Computed values

Formula, Space group, System, Theory, Remark, Result
YCu4In, F-43m, "(111) surface, ending in 3 Cu over In and, on the other side, ending in Y over Cu", r2SCAN meta-GGA, -, mean surface energy γ 1.60 J/m^2; directionally averaged mean tensile surface stress f 1.2 N/m
(100) Mg8AgZn2 surface, "C2/m, monoclinic", "top layer MgZn, then Mg", r2SCAN meta-GGA, -, surface energy per unit area 0.87 J/m^2
monoclinic ZrO2, P21/c, "S on O's site, site 4e at 0.43 0.17 0.66, in the growth that favours it most", r2SCAN with HSE06 band edges, further charges may be stable, "defect formation energy ΔH_D,q (q = -2, E_F = E_V) 12.41 eV"
Zn3(AsO4)2, "P2_1/c, monoclinic", "Zn self-interstitial, under the most favorable growth conditions for the defect", r2SCAN with HSE06 band edges, -, "defect formation energy ΔH_D,q (q = +2, E_F = E_V) -3.33 eV; defect formation energy ΔH_D,q (q = 0, E_F = E_V) 3.70 eV"
β-Ga2O3, -, "H interstitial migration, q=+1", HSE06 hybrid DFT, -, ΔE_m ([0 1 0] direction) 0.38 eV
CdZnTe2, "I-42d, tetragonal", "Zn antisite on the Cd site, under the most favorable growth conditions for the defect", r2SCAN+rVV10 with HSE06 band edges, -, formation energy (E_F = E_g/2) 0.06 eV
ZnTe, F-43m, Cl on Te's site next to interstitial H, HSE06 hybrid DFT, -, spin magnetic moment in the +2 charge state 0 μB; spin magnetic moment in the 0 charge state 0 μB
Cu2CdSnTe2S2, Fmm2, "(001) surface, ending in half a plane of Cu over 2 S and, on the other side, ending in half a plane of Cu over 2 Te", r2SCAN+rVV10, -, mean surface energy γ 0.43 J/m^2; directionally averaged mean tensile surface stress f -0.2 N/m
(110) Cu2Al2TeSe3 surface, "C2, monoclinic", "top layer Cu, then Se, from the bulk band edges", HSE06 hybrid DFT, -, electron affinity (EA) 3.56 eV
(010) Ca2MgCrN4 surface, "Pmn2_1, orthorhombic", "top layer Ca2N2, then MgCr, from the bulk band edges", r2SCAN meta-GGA, -, electron affinity (EA) 1.46 eV
C-type Y2O3, -, yttrium–oxygen divacancy, HSE06 hybrid DFT, the host may rearrange around v_O–v_Y(+3); shallow levels aren't counted, most positive stable net charge 3 e
(102) GdCuAs2 surface, "P4/nmm, tetragonal", "top layer CuAs, then Gd", r2SCAN meta-GGA, -, electron work function 3.92 eV